When H at the Σ19 (116)[1-10] symmetric tilt grain boundary in bcc Mo (Γ = 1/0.61 atoms/nm²) is calculated with PBEsol (remark: only its sign in r2SCAN was checked against measurements), the Rice-Wang strengthening energy per solute atom (positive = strengthening, negative = embrittling), solute in its most stable site on either fracture surface is -0.27 eV.